Computed values

Ga2Te2S [Cc] by PET-OMAD-S (machine-learned potential) (remark: doubtful: the cell and its end members may not have kept one structure) => energy of mixing from Ga2S3 and Ga2Te3 in the Cc structure 29.75 meV/atom